Task: estimate the ωB97X-D3(BJ) result for gaseous GeH2F2⁺ (doublet, cation of: difluorogermane).
Answer: minimum center–ligand bond length r(Ge–H) 1.516 Å, max. central atom-ligand distance d(Ge-H) 2.012 Å, germanium–fluorine distance (centre to ligand) 1.672 Å, F–Ge–F angle 112 degrees, minimum F-Ge-H angle 93 degrees and widest angle at germanium between Ge–F and Ge–H bonds 123 degrees

Q: What does ωB97X-D3(BJ) give for gaseous GeH3(NEtMe) (name: (ethylmethylamino)germane)?
A: The minimum center–ligand bond length r(Ge–H) is 1.537 Å, the max. central atom-ligand distance d(Ge-H) is 1.550 Å, the Ge–N distance is 1.838 Å, the smallest H–Ge–H bond angle is 109 degrees, the largest angle subtended at Ge by two H atoms is 112 degrees and the minimum H-Ge-N angle is 108 degrees.

Q: What does ωB97X-D3(BJ) give for gaseous GeH4⁺ (doublet, rearranged, cation of: germane)?
A: The minimum interatomic separation between Ge and H is 1.535 Å.

Task: estimate the ωB97X-D3(BJ) result for gaseous GeH2(thf)⁻ (doublet, in loosely held pieces, anion of: dihydrido(tetrahydrofuran)germanium).
Answer: minimum interatomic separation between Ge and H 1.620 Å and Ge–O distance 5.173 Å

Q: What does ωB97X-D3(BJ) give for gaseous GeH3F⁻ (doublet, anion of: fluorogermane) (remark: the ion is at best metastable)?
A: The minimum center–ligand bond length r(Ge–H) is 1.568 Å, the max. central atom-ligand distance d(Ge-H) is 1.666 Å, the Ge–F distance is 1.946 Å, the minimum F-Ge-H angle is 94 degrees, the widest angle at germanium between Ge–F and Ge–H bonds is 161 degrees and the smallest H–Ge–H bond angle is 98 degrees.